Task: estimate the rev-vdW-DF2 result for WMoSeTe₃ [C2/m] (remark: doubtful).
Answer: hole mass (harmonic mean over directions) 1.726 m_e

Q: What does PET-OMat-S+D3(BJ) (machine-learned potential) give for HfZr₂Se₆ [R3̄]?
A: The volume is 24.3 Å³ per atom.

Q: What does mBJ give for ordered Mg₀.₈₇₅Zn₀.₁₂₅S [P3m1]?
A: The calculated band gap is 4.69 eV.

Task: estimate the DFT (PBE) result for TaWO₄ [Cmmm] (remark: doubtful: the cell's symmetry or starting geometry may have kept it from a lower structure).
Answer: density of states within about 0.4 eV of the Fermi level 0.406 states/eV per atom

Q: What does DFT (PBEsol) give for the (101̄0) surface plane of In₃Al₃SbP₂As₃ [P31m] (12.4 Å film)?
A: The electron affinity is 4.03 eV.

Task: estimate the DFT-LDA result for a 2D form of GeSb₂S₂Te₂ (remark: doubtful).
Answer: electron affinity 4.90 eV

Task: estimate the PET-OMat-S (machine-learned potential) result for a neutral Ag monovacancy (VAg) (site 1 of 2) in Ag₃In [Cmmm] (under +0.5% of biaxial strain in the (110) plane, 32-atom cell, In-rich).
Answer: formation energy 0.29 eV

Q: What does DFT (PBEsol) give for SrSO₃ (strontium sulfite) [P2₁/m]?
A: The lattice constant a is 4.403 Å, the lattice constant b is 5.250 Å and the lattice constant c is 6.255 Å.